Compound & Space group & System & Functional & Remark & log₁₀ of the permeability Φ (atoms m⁻¹ s⁻¹) at 100 °C & log₁₀ of the permeability Φ (atoms m⁻¹ s⁻¹) at 400 °C & log₁₀ of the permeability Φ (atoms m⁻¹ s⁻¹) at 800 °C \\
\hline
TiB2 & P6/mmm & O migration by the interstitial mechanism, in the fastest direction, within the (001) plane, under 1 bar each of H2O and H2, as if the solution stayed dilute and no compound formed & r2SCAN+rVV10 + harmonic transition-state theory on rescaled r2SCAN geometries and vibrations & not checked against measurements & -53.7 & -20.9 & -5.6 \\